First-principles data

crystal	system	method	remark	result
the reaction HCOO* → HCO* + O* on Ru(10-15)	-	harmonic transition-state theory on rev-vdW-DF2	this method missed its lab check on barriers; a much lower path may exist	log10 of the forward rate constant in s⁻¹ (200 °C) 0.5; log10 of the forward rate constant in s⁻¹ (300 °C) 2.6; log10 of the forward rate constant in s⁻¹ (400 °C) 4.0; log10 of the backward rate constant in s⁻¹ (300 °C, per site at unit coverages) 0.5
the reaction CH2CHCHCH2O* → CH2CHCHCHO* + H* on Ir(211)	-	harmonic transition-state theory on RPBE//rev-vdW-DF2	-	log10 of the forward rate constant in s⁻¹ (200 °C) 5.1; log10 of the forward rate constant in s⁻¹ (300 °C) 6.4; log10 of the forward rate constant in s⁻¹ (400 °C) 7.4; log10 of the backward rate constant in s⁻¹ (300 °C, per site at unit coverages) -0.2
*CH₃C(CH)CH₂ → *CH₃C(CH)CH + *H over Mo(110)	-	harmonic transition-state theory on rev-vdW-DF2	this method missed its lab check on barriers	log10 of the forward rate constant in s⁻¹ (200 °C) 10.3; log10 of the forward rate constant in s⁻¹ (300 °C) 10.9; log10 of the forward rate constant in s⁻¹ (400 °C) 11.3; log10 of the backward rate constant in s⁻¹ (300 °C, per site at unit coverages) 5.6
HN(CH₃)₂(ads) → N(CH₃)₂(ads) + H(ads) on ε-TaN(101̄1) (N termination)	-	harmonic transition-state theory on RPBE//rev-vdW-DF2	-	log10 of the forward rate constant in s⁻¹ (200 °C) 5.5; log10 of the forward rate constant in s⁻¹ (300 °C) 6.8; log10 of the forward rate constant in s⁻¹ (400 °C) 7.7; log10 of the backward rate constant in s⁻¹ (300 °C, per site at unit coverages) -0.9; log10 of the reaction probability per collision from the gas (300 °C) -1.1
the reaction Ti(cyclo[CCHCHCHCH])(N(CH3)2)3* → Ti(N(CH3)2)3* + cyclo[CCHCHCHCH]* on Si-terminated C54-TiSi2(111)	-	harmonic transition-state theory on rev-vdW-DF2	this method missed its lab check on barriers; the surface itself rearranges; DFT didn't follow the whole path	log10 of the forward rate constant in s⁻¹ (200 °C) 4.4; log10 of the forward rate constant in s⁻¹ (300 °C) 5.8; log10 of the forward rate constant in s⁻¹ (400 °C) 6.7; log10 of the backward rate constant in s⁻¹ (300 °C, per site at unit coverages) 4.4
reaction Rh(cyclo[CCH2CH2CHCHCH2CH2CH])(EtCp)* → Rh(EtCp)* + cyclo[CCH2CH2CHCHCH2CH2CH]* on Rh(211)	-	harmonic transition-state theory on RPBE//rev-vdW-DF2	the saddle is mainly another motion than the bond's breaking	log10 of the forward rate constant in s⁻¹ (200 °C) 3.0; log10 of the forward rate constant in s⁻¹ (300 °C) 4.7; log10 of the forward rate constant in s⁻¹ (400 °C) 5.9; log10 of the backward rate constant in s⁻¹ (300 °C, per site at unit coverages) -4.3
HCl(a) → Cl(a) + H(a) step on a tetragonal MoSi₂(112) slab with Si termination and a pre-existing F adlayer of 9.7 atoms per nm²	cell cross-section 1.24 nm^2	harmonic transition-state theory on RPBE//rev-vdW-DF2	the surface itself rearranges; may include a further rebuilding of the surface	log10 of the forward rate constant in s⁻¹ (200 °C) 4.4; log10 of the forward rate constant in s⁻¹ (300 °C) 5.7; log10 of the forward rate constant in s⁻¹ (400 °C) 6.6
HCO* → CO* + H* on the Al-terminated Al₃Ta(110) surface	-	harmonic transition-state theory on rev-vdW-DF2	this method missed its lab check on barriers	log10 of the forward rate constant in s⁻¹ (200 °C) 3.4; log10 of the forward rate constant in s⁻¹ (300 °C) 5.1; log10 of the forward rate constant in s⁻¹ (400 °C) 6.4; log10 of the backward rate constant in s⁻¹ (300 °C, per site at unit coverages) 6.1
Al(CH₃)₂(a) + WOF₄(a) → Al(CH₃)₂F(a) + WOF₃(a) on a W(110) surface	-	harmonic transition-state theory on r2SCAN+rVV10//rev-vdW-DF2	the same calculation in rev-vdW-DF2 missed its lab check on barriers; only an estimate, as no saddle converged	log10 of the forward rate constant in s⁻¹ (200 °C, per site at unit coverages) 12.3; log10 of the forward rate constant in s⁻¹ (300 °C, per site at unit coverages) 12.4; log10 of the forward rate constant in s⁻¹ (400 °C, per site at unit coverages) 12.4
the reaction HCOO* → CO2* + H* on Co(0001)	-	harmonic transition-state theory on RPBE//rev-vdW-DF2	-	log10 of the forward rate constant in s⁻¹ (200 °C) 3.2; log10 of the forward rate constant in s⁻¹ (300 °C) 4.9; log10 of the forward rate constant in s⁻¹ (400 °C) 6.1; log10 of the backward rate constant in s⁻¹ (300 °C, per site at unit coverages) 0.1
the reaction Ni(iPr-dad)* → Ni* + iPr-dad* on Si-terminated NiSi2(111)	iPr-dad: 1,4-diisopropyl-1,4-diazabutadiene	harmonic transition-state theory on rev-vdW-DF2	this method missed its lab check on barriers; the saddle has no imaginary mode on a rigid slab; the barrier may be too low, as DFT didn't follow the whole path	log10 of the forward rate constant in s⁻¹ (200 °C) 5.8; log10 of the forward rate constant in s⁻¹ (300 °C) 7.0; log10 of the forward rate constant in s⁻¹ (400 °C) 7.8; log10 of the backward rate constant in s⁻¹ (300 °C, per site at unit coverages) 3.7
Al–F bond cleavage (Al(N(CH₃)₂)3F* → Al(N(CH₃)₂)3* + F*) on the Al termination of γ-TiAl(110)	-	harmonic transition-state theory on optB88-vdW//rev-vdW-DF2	the same calculation in rev-vdW-DF2 missed its lab check on barriers	log10 of the forward rate constant in s⁻¹ (200 °C) 6.7; log10 of the forward rate constant in s⁻¹ (300 °C) 8.0; log10 of the forward rate constant in s⁻¹ (400 °C) 8.9; log10 of the backward rate constant in s⁻¹ (300 °C, per site at unit coverages) 9.0
CH₃CCN(CH₃)CH₃* → N(CH₃)₂* + CH₃CC* on Al/Ni-terminated NiAl(110)	-	harmonic transition-state theory on r2SCAN+rVV10//rev-vdW-DF2	the same calculation in rev-vdW-DF2 missed its lab check on barriers	log10 of the forward rate constant in s⁻¹ (200 °C) 7.9; log10 of the forward rate constant in s⁻¹ (300 °C) 8.9; log10 of the forward rate constant in s⁻¹ (400 °C) 9.7; log10 of the backward rate constant in s⁻¹ (300 °C, per site at unit coverages) 8.1; log10 of the reaction probability per collision from the gas (300 °C) 0.0
the reaction SiCl2CH3* → CH3* + SiCl2* on Si-terminated CoSi2(111)	-	harmonic transition-state theory on RPBE//rev-vdW-DF2	-	log10 of the forward rate constant in s⁻¹ (200 °C) 3.1; log10 of the forward rate constant in s⁻¹ (300 °C) 4.7; log10 of the forward rate constant in s⁻¹ (400 °C) 5.8; log10 of the backward rate constant in s⁻¹ (300 °C, per site at unit coverages) 5.3
the reaction CH3CH2CH2CH3* → CH3CH2CH2CH2* + H* on Al/Ir-terminated IrAl(110)	-	harmonic transition-state theory on rev-vdW-DF2	this method missed its lab check on barriers	log10 of the forward rate constant in s⁻¹ (200 °C) 6.3; log10 of the forward rate constant in s⁻¹ (300 °C) 7.2; log10 of the forward rate constant in s⁻¹ (400 °C) 7.9; log10 of the backward rate constant in s⁻¹ (300 °C, per site at unit coverages) 5.9; log10 of the reaction probability per collision from the gas (300 °C) -4.8
the reaction iPr-amd* + NH3* → HiPr-amd* + NH2* on Cu(111)	HiPr-amd: N,N'-diisopropylacetamidine, iPr-amd: N,N'-diisopropylacetamidinate	harmonic transition-state theory on rev-vdW-DF2	this method missed its lab check on barriers	log10 of the forward rate constant in s⁻¹ (200 °C, per site at unit coverages) 3.9; log10 of the forward rate constant in s⁻¹ (300 °C, per site at unit coverages) 5.2; log10 of the forward rate constant in s⁻¹ (400 °C, per site at unit coverages) 6.1; log10 of the backward rate constant in s⁻¹ (300 °C, per site at unit coverages) 9.0
elementary step Rh(C₂H₅)F₃* → Rh(C₂H₅)F₂* + F* at the Al/Rh-terminated (110) surface of RhAl	-	harmonic transition-state theory on optB88-vdW//rev-vdW-DF2	the same calculation in rev-vdW-DF2 missed its lab check on barriers	log10 of the forward rate constant in s⁻¹ (200 °C) 10.5; log10 of the forward rate constant in s⁻¹ (300 °C) 11.1; log10 of the forward rate constant in s⁻¹ (400 °C) 11.5; log10 of the backward rate constant in s⁻¹ (300 °C, per site at unit coverages) 9.3
the reaction CH3CH2C* → CH3CHC* + H* on Co/Si-terminated CoSi(100)	-	harmonic transition-state theory on r2SCAN+rVV10//rev-vdW-DF2	the same calculation in rev-vdW-DF2 missed its lab check on barriers; the slab's lower magnetic state isn't used	log10 of the forward rate constant in s⁻¹ (200 °C) 6.0; log10 of the forward rate constant in s⁻¹ (300 °C) 7.3; log10 of the forward rate constant in s⁻¹ (400 °C) 8.2; log10 of the backward rate constant in s⁻¹ (300 °C, per site at unit coverages) 10.0
reaction CoCp2* + H* → Co(Cp)* + CpH* on Al/Co-terminated CoAl(110)	-	harmonic transition-state theory on RPBE//rev-vdW-DF2	the program warned about an electronic state; the path may rise further; a lower path, on which other bonds change too, may exist; only an estimate, as no saddle converged	log10 of the forward rate constant in s⁻¹ (200 °C, per site at unit coverages) -1.1; log10 of the forward rate constant in s⁻¹ (300 °C, per site at unit coverages) 1.4; log10 of the forward rate constant in s⁻¹ (400 °C, per site at unit coverages) 3.1
the reaction Pt(CH3)2(CO)2* → Pt(CH3)(CO)2* + CH3* on Si-terminated PtSi(011) (axes b < a < c)	-	harmonic transition-state theory on r2SCAN+rVV10//rev-vdW-DF2	the same calculation in rev-vdW-DF2 missed its lab check on barriers; it probably has a faster way to split	log10 of the forward rate constant in s⁻¹ (200 °C) 9.5; log10 of the forward rate constant in s⁻¹ (300 °C) 9.9; log10 of the forward rate constant in s⁻¹ (400 °C) 10.3; log10 of the backward rate constant in s⁻¹ (300 °C, per site at unit coverages) -4.7; log10 of the reaction probability per collision from the gas (300 °C) 0.0
Hf(HN(CH₃)₂)(NH)* → Hf(NH)* + HN(CH₃)₂* over the Hf/N-terminated HfN (100) surface	-	harmonic transition-state theory on RPBE//rev-vdW-DF2	the program warned about an electronic state	log10 of the forward rate constant in s⁻¹ (200 °C) 1.1; log10 of the forward rate constant in s⁻¹ (300 °C) 3.1; log10 of the forward rate constant in s⁻¹ (400 °C) 4.5; log10 of the backward rate constant in s⁻¹ (300 °C, per site at unit coverages) 7.5
the reaction Al(C2H5)Cl* → Al(C2H5)* + Cl* on Al-terminated θ-CuAl2(001)	-	harmonic transition-state theory on RPBE//rev-vdW-DF2	-	log10 of the forward rate constant in s⁻¹ (200 °C) 9.5; log10 of the forward rate constant in s⁻¹ (300 °C) 10.1; log10 of the forward rate constant in s⁻¹ (400 °C) 10.6; log10 of the backward rate constant in s⁻¹ (300 °C, per site at unit coverages) 10.8